Simulation summary

## yttrium rhodium germanide YRhGe (Pnma), (110) surface, 7.2 Å film
r²SCAN+SOC results
remark: doubtful: it includes the strain energy of another functional's geometry
specific surface energy: 1.74 J/m²

## ordered SrHf0.75Ti0.25O3 (P-1)
DFT-HSE06 results
calculated largest eigenvalue gap in the neighborhood of the Fermi level: 4.297 eV
calculated energy gap between occupied and unoccupied states: 4.297 eV

## V6AlSn intermetallic (Pm-3), Ge incorporated on the Al sublattice (Ge(Al)), 1 in 4
DFT-r2SCAN results
a: 4.856 Å
mean distance between the dopant and its 12 nearest neighbours: 2.663 Å
ΔV/V (per-atom volumes): -0.321 %

## CrAg8 intermetallic (I4/mmm), neutral vacant Ag site (Va(Ag)) (next to 11 Ag and 1 Cr), 27-atom cell
DFT (LDA) results
remark: doubtful
spin polarization P close to the Fermi level: -1.38 %

## ordered Mg0.2Zn0.8Zr (P4/mmm)
DFT-HSE06 results
calculated band gap: 0.00 eV

## Cr2Ta2C3 (P-1), Zr substituting for Ta, 1 in 10
DFT-r2SCAN results
N(E) within ~0.4 eV of E_F: 0.471 states/eV per atom

## K2PuCl6 (C2/m), (001) surface, 12.0 Å film
HISS results
calculated band gap: 4.14 eV

## ordered Sn0.375Si0.625 (Pm), Bi incorporated on the Sn sublattice (Bi(Sn)) (site 1 of 3), 1 in 12
DFT (LDA) results
remark: doubtful: it includes the strain energy of another functional's geometry
energy of substitution: 0.99 eV

## Li4SSe (P4/mmm), Cl substituting for S, 1 in 4
DFT-r2SCAN results
energy of substitution: 1.79 eV

## brownmillerite-type Sr2MnGaO5, neutral interstitial Cu (Cu(i)), 36-atom cell, from the pure elements
DFT-HSE06 results
remark: doubtful: it includes the strain energy of another functional's geometry
E_form: 1.97 eV

## tantalum molybdenum carbide Ta2Mo2C3 (C2/m)
PET-OMAD-S (machine-learned potential) results
ΔH_f: -0.45 eV per atom

## Ca3InN3 (P63/m), (0001) surface, 12.5 Å film
DFT-HSE06 results
ionization potential: 4.44 eV